Calculated properties

the Boltzmann equation for a metal (on r2SCAN's electron-phonon coupling, with PBEsol's spin-orbit correction) run on trigonal TaVC (P3m1, No. 156), spin-orbit: if heavy finished: phonon-limited electrical resistivity at 300 K (r2SCAN, including any spin-orbit correction) = 27.98 μΩ·cm, ρph(300 K) along the best-conducting direction (r2SCAN, SOC-corrected where applicable) = 24.26 μΩ·cm, resistivity anisotropy ρ_max/ρ_min (r2SCAN, with any spin-orbit correction) = 1.25, electronic mean free path ℓ at T = 300 K from r²SCAN, with any spin–orbit coupling correction included = 11.1 nm, τ_Drude(300 K) = 25.4 fs, line resistivity at 8 nm linewidth and 300 K (square cross-section, r2SCAN with any spin-orbit coupling correction) = 52.8 μΩ·cm
phonons alone in r2SCAN, at 300 K run on rhombohedral Cs2Cl (R-3m, No. 166), spin-orbit: if heavy (remark: relaxed again to a volume 8% larger than its try's) finished: phonon-limited electrical resistivity at 300 K (r2SCAN, including any spin-orbit correction) = 11.24 μΩ·cm, electronic mean free path ℓ at T = 300 K from r²SCAN, with any spin–orbit coupling correction included = 56.0 nm
phonons alone in r2SCAN, at 300 K run on Zr2BN (Cmcm), spin-orbit: if heavy finished: phonon-limited electrical resistivity at 300 K (r2SCAN, including any spin-orbit correction) = 31.73 μΩ·cm, electronic mean free path ℓ at T = 300 K from r²SCAN, with any spin–orbit coupling correction included = 7.0 nm
the Boltzmann equation for a metal (on r2SCAN's electron-phonon coupling, with PBEsol's spin-orbit correction) run on orthorhombic MgHfTiZnAl4 (Pmm2, No. 25), spin-orbit: if heavy finished: phonon-limited electrical resistivity at 300 K (r2SCAN, including any spin-orbit correction) = 10.12 μΩ·cm, lowest principal resistivity ρ_min at 300 K (phonon scattering only) = 8.08 μΩ·cm, ratio of the resistivity along the least conductive direction to that along the most conductive = 2.00, electronic mean free path ℓ at T = 300 K from r²SCAN, with any spin–orbit coupling correction included = 17.7 nm, Drude relaxation time at 300 K (r2SCAN, with any spin-orbit correction) = 23.1 fs, line resistivity at 8 nm linewidth and 300 K (square cross-section, r2SCAN with any spin-orbit coupling correction) = 22.1 μΩ·cm
phonons alone in r2SCAN, at 300 K run on MgCoB4 (Cmmm), spin-orbit: if heavy finished: phonon-limited electrical resistivity at 300 K (r2SCAN, including any spin-orbit correction) = 20.90 μΩ·cm, electronic mean free path ℓ at T = 300 K from r²SCAN, with any spin–orbit coupling correction included = 18.6 nm
phonons alone in r2SCAN, at 300 K run on tetragonal Pd2AgZn (P4/mmm, No. 123), spin-orbit: if heavy finished: phonon-limited electrical resistivity at 300 K (r2SCAN, including any spin-orbit correction) = 2.80 μΩ·cm, electronic mean free path ℓ at T = 300 K from r²SCAN, with any spin–orbit coupling correction included = 46.5 nm
phonons alone in r2SCAN, at 300 K run on hexagonal ScNbB4 (P6/mmm, No. 191), spin-orbit: if heavy finished: phonon-limited electrical resistivity at 300 K (r2SCAN, including any spin-orbit correction) = 8.06 μΩ·cm, electronic mean free path ℓ at T = 300 K from r²SCAN, with any spin–orbit coupling correction included = 25.3 nm
phonons alone in r2SCAN, at 300 K run on cubic LaZn12Al (Fm-3c, No. 226), spin-orbit: if heavy finished: phonon-limited electrical resistivity at 300 K (r2SCAN, including any spin-orbit correction) = 23.16 μΩ·cm, electronic mean free path ℓ at T = 300 K from r²SCAN, with any spin–orbit coupling correction included = 10.2 nm